Q: What does GGA-PBEsol give for a neutral O interstitial in Sc5AlN6 (Pmmm) (48-atom cell)?
A: The calculated energy separation between the highest filled and lowest empty states is 0.155 eV.

Task: estimate the r2SCAN+D3(BJ) result for neutral interstitial S (S_i) in Pt2SSe3 (P3m1, no. 156) (24-atom supercell, elemental reference states).
Answer: formation energy E_f 1.34 eV

Q: What does GGA-PBEsol give for the (11-20) surface of MoNiCu (P-6m2) (4.1 Å film)?
A: The surface formation energy is 2.52 J/m².

Q: What does r²SCAN give for a neutral vacancy on the Al sublattice (V_Al) (site 3 of 4) in Sc2GaAl5N8 (Cm, no. 8) (32-atom supercell)?
A: The average outward relaxation of the first-neighbor shell around the defect is 0.243 Å and the max. displacement of host atoms is 0.251 Å.